DFT results

With r2SCAN+rVV10, we obtain for the reaction Si-O + NH3 → Si-NH2 + H-O of one molecule with one Si-O bond in organosilicate glass (SiCOH) with two methyl groups to three Si (modelled as Si27C18O45H54) (at one 1.63 Å bond picked for a low transition state, with the attacked Si bonded to 4 O, and the leaving O to 2 Si at an angle of 126° to the bond, at the transition state) (remark: the glass is a bond-switching model) an imaginary vibrational frequency with the remaining glass atoms frozen of 206 cm⁻¹, a Si–O distance for the scissile bond (attacked to departing atom) of 2.39 Å, a distance of the molecule's nitrogen atom from the attacked silicon atom of 1.83 Å, a r(N_mol···H_transferred) of 1.10 Å and a distance of the transferred hydrogen atom from the leaving oxygen atom of 1.50 Å. Calculations on the reaction Si-O + H2 → Si-H + H-O of one molecule with one Si-O bond in Si₃₂P₄O₇₄ model of phosphosilicate glass with one phosphorus atom per eight silicon atoms (at one 1.63 Å bond picked for a low product, with the attacked Si bonded to 4 O, and the leaving O to 2 Si at an angle of 156° to the bond, at the transition state) with r2SCAN+rVV10 (remark: the glass is a bond-switching model) yield an imaginary vibrational frequency with the remaining glass atoms frozen of 948 cm⁻¹, a Si–O distance for the scissile bond (attacked to departing atom) of 1.98 Å, a Si–H distance (attacked atom to the molecule's attacking atom) of 1.65 Å, a d(H_attacking–H_transferred) of 1.02 Å and a distance of the transferred hydrogen atom from the leaving oxygen atom of 1.19 Å. Calculations on the reaction Si-CH3 + HF → Si-F + CH4 of one molecule with one Si-CH3 bond in non-crystalline SiC hydrogenated to 42 at.% H (cell formula Si₄₀C₄₄H₆₀) (at one 1.85 Å bond picked for a low transition state, with the attacked Si bonded to 4 C, and the leaving C to 3 H and 1 Si at angles of 105°, 111° and 116° to the bond, at the transition state) with r2SCAN+rVV10 (remark: the glass is a bond-switching model) yield an imaginary vibrational frequency with the remaining glass atoms frozen of 665 cm⁻¹, a Si–C distance for the scissile bond (attacked to departing atom) of 2.13 Å, a distance of the molecule's fluorine atom from the attacked silicon atom of 2.18 Å, a r(F_mol···H_transferred) of 1.27 Å and a distance of the transferred hydrogen atom from the leaving carbon atom of 1.28 Å. With r2SCAN+rVV10, we obtain for the reaction Si-CH3 + HBr → Si-Br + CH4 of one molecule with one Si-CH3 bond in amorphous SiCN:H with a hydrogen content of 39 at.% (simulation cell Si₃₆N₂₂C₂₈H₅₄) (at one 1.87 Å bond picked as typical, with the attacked Si bonded to 1 H and 3 C, and the leaving C to 3 H and 1 Si at angles of 105°, 113° and 114° to the bond, at the transition state) (remark: the glass is a bond-switching model; a higher saddle may lie on the way) an imaginary vibrational frequency with the remaining glass atoms frozen of 221 cm⁻¹, a Si–C distance for the scissile bond (attacked to departing atom) of 2.13 Å, a distance of the molecule's bromine atom from the attacked silicon atom of 3.70 Å, a r(Br_mol···H_transferred) of 2.02 Å and a distance of the transferred hydrogen atom from the leaving carbon atom of 1.22 Å. With r2SCAN+rVV10, we obtain for the reaction Si-O + HF → Si-F + H-O of one molecule with one Si-O bond in densified amorphous SiO2 (at one 1.63 Å bond picked as typical, with the attacked Si bonded to 4 O, and the leaving O to 2 Si at an angle of 148° to the bond, at the transition state) (remark: the glass is a bond-switching model) an imaginary vibrational frequency with the remaining glass atoms frozen of 203 cm⁻¹, a Si–O distance for the scissile bond (attacked to departing atom) of 1.79 Å, a distance of the molecule's fluorine atom from the attacked silicon atom of 1.99 Å, a r(F_mol···H_transferred) of 1.21 Å and a distance of the transferred hydrogen atom from the leaving oxygen atom of 1.15 Å.